| Crystal | Symmetry | Theory | Remark | Result |
|---|---|---|---|---|
| K₂Co₂S₃O₁₂ | P2₁, No. 4 | r²SCAN+U | the magnetic order is undecided | largest atomic moment 2.66 μB; magnetisation 0.00 T; lead of parallel spins over the best other order -2 meV per magnetic atom |
| Cs₂Al₂CH₂Te₃ | P2/c, No. 13 | r2SCAN | - | volume 30 Å³ per atom |
| VAlMgO₄ | Imma, No. 74 | r²SCAN+U | - | formation energy -3.0 eV per atom |
| InZnTeI | R3m, No. 160 | r²SCAN+rVV10 | - | magnetic moment 0.0 μB per atom |
| CdAg₂GeO₄ | Pmn2₁, No. 31 | HSE06+D3 | - | magnetic moment 0.0 μB per atom |
| HfTi5B4N4 | R-3m | r2SCAN | - | formation energy -1.5 eV per atom |
| K3CuMg2Si2O8 | Pca21 | HSE06 | - | calculated least direct gap 3.73 eV |
| In₂NiLi₂O₅ | C2/c, No. 15 | r2SCAN | - | volume 10 Å³ per atom |